First-principles data

Calculations on an In atom (bonded to 4 O at 2.02 to 2.08 Å) in amorphous InGaZnO4 (cooled at 270 K/ps) (defect-free, quenched sample 7) with HSE06 on r²SCAN geometries (remark: such values missed their lab check, which had only other elements; a learned potential made the glass) yield a C_Q (e²qQ/h) of ¹¹⁵In of 225 MHz.

Calculations on substitutional As on the N site in wurtzite GaN (P6_3mc) (neutral, 1e20 defects/cm³) with HSE06 (partly with r²SCAN force constants) + T-matrix and Boltzmann transport (remark: the same calculation in r2SCAN missed its lab check) yield a mean inverse phonon lifetime at 1 THz from the defect mass difference alone of 0.034 ns⁻¹, a mean inverse phonon lifetime at 1.5 THz from the defect mass difference alone of 0.18 ns⁻¹, a mean inverse phonon lifetime at 2 THz from the defect mass difference alone of 0.62 ns⁻¹, a mean inverse phonon lifetime at 3 THz from the defect mass difference alone of 4.3 ns⁻¹, a mean inverse phonon lifetime at 4 THz from the defect mass difference alone of 22 ns⁻¹ and a mean inverse phonon lifetime at 6 THz from the defect mass difference alone of 12 ns⁻¹.

With harmonic transition-state theory on RPBE//rev-vdW-DF2, we obtain for the reaction Rh(acac)3* → Rh(CH3C(O)CHC(CH2)O)(acac)2* + H* on Rh(111) precovered with 2.5 CH3 per nm² (1.57 nm² cell, acac: acetylacetonate) (remark: the search may have missed a lower arrangement of the layer; may be too fast, as any rise to the separated fragments isn't counted; the reactant is unbound in this method, so this means little) a log10(k1/s⁻¹), forward step, T = 200 °C of 12.9, a log10(k1/s⁻¹), forward step, T = 300 °C of 13.1 and a log10(k1/s⁻¹), forward step, T = 400 °C of 13.1.

With DLPNO-CCSD(T)/CBS//B3LYP-D4 plus ωB97M-V/SMD solvation, we obtain for the HF-promoted aqueous hydrolysis of Si(OH)3-F at the Si-F bond (3 further explicit waters, etchant at 1 mol/L, associative path) (remark: this method missed its lab check) a free energy of the pre-reaction complex with respect to the isolated reactants at 25 °C of 23.5 kJ mol⁻¹, a ΔG‡(TS1) relative to separated reactants (Si–O formation + 3 H transfers, 25 °C) of 70.9 kJ mol⁻¹, a Gibbs free energy change for forming the intermediate adduct from the separated reactants at 25 °C of 62.3 kJ mol⁻¹, a ΔG(TS2, Si–F cleavage + H transfer) vs. separated reactants at 25 °C of 88.5 kJ mol⁻¹ and a relative free energy of the product complex (PC) at 25 °C, with the sum of the isolated reactants set to zero of 46.3 kJ mol⁻¹.

With HSE06-D3//r²SCAN+rVV10, we obtain for adsorbed SiH3(NiPr2) on amorphous SiO2 at an OH coverage of 4.1 groups per nm² (coverage 0.69 per nm², intact) (remark: the same calculation in r2SCAN+rVV10 missed its lab check; one small patch, and a learned potential made the glass; the surface is metastable, as it has a lower form; at best metastable, as a reacted form is lower in r2SCAN+rVV10) an adsorption energy E_ads (negative = exothermic) of -0.91 eV.

With transition-state theory on ωB97M-V//r²SCAN+rVV10, we obtain for (dimethylamino)dimethyl(octyl)silane adsorbed on amorphous Al2O3 surface with an OH density of 7.2 nm⁻² (2.22 nm² cell) (remark: not checked against measurements; crowded by its periodic images; one patch of a glass that a learned potential made; the slab has a lower form) an activation energy of non-dissociative desorption at 250 °C (Arrhenius) of 1.80 eV, a log10(k_des/s⁻¹) for molecular desorption at 150 °C of 1.2, a log10(k_des/s⁻¹) for molecular desorption at 250 °C of 5.3, a log10(k_des/s⁻¹) for molecular desorption at 350 °C of 8.0 and a log10(k_des/s⁻¹) for molecular desorption at 450 °C of 10.0.

With ωB97M-V/SMD//B3LYP-D4, we obtain for the first intermediate in the cleavage of the Ge–Si bond of the SiGe cluster model Ge(SiH3)(OH)2-SiH3 by HF2⁻ in water (1 further explicit water, etchant at 1 mol/L, associative path; at this point: adduct) a Ge-Si Wiberg bond order (bond to the leaving group) of 0.93, a net atomic charge of the germanium centre from intrinsic atomic orbitals of 0.89 e, a net atomic charge of the leaving Si from IAO population analysis of 0.41 e and a Ge-F WBO (newly formed bond) of 0.28.

Calculations on interstitial Ir in monoclinic HfO2 (P21/c) (charge -1) with r²SCAN yield a Bader effective charge of an individual Hf atom at a distance of 4.6 Å from the defect center of 2.64 e and a Bader effective charge of an individual Hf atom at a distance of 4.8 Å from the defect center of 2.64 e.